monoclinic BaSrAg (C2/m, no. 12) was studied in DFT (r2SCAN), where its nearest neighbours (Ag–Ag) equals 3.13 Å, its nearest neighbours (Sr–Ag) equals 3.34 Å and its nearest neighbours (Ba–Ag) equals 3.44 Å.
Within r2SCAN+rVV10, trigonal CaPbGeBr6 (P-31c, no. 163) is found to have a nearest neighbours (Ge–Br) of 2.79 Å, a nearest neighbours (Ca–Br) of 2.88 Å and a nearest neighbours (Pb–Br) of 3.02 Å.
Within r2SCAN+rVV10, triclinic C14H16N2O6Zn (P-1, no. 2) is found to have a nearest neighbours (H–O) of 0.98 Å, a nearest neighbours (H–C) of 1.08 Å, a nearest neighbours (C–O) of 1.24 Å, a nearest neighbours (N–C) of 1.33 Å, a nearest neighbours (C–C) of 1.39 Å and a nearest neighbours (N–Zn) of 2.10 Å.
Within DFT (r2SCAN), Ba4GaBi (C2/c) is found to have a nearest neighbours (Ba–Ga) of 3.46 Å and a nearest neighbours (Ba–Bi) of 3.68 Å.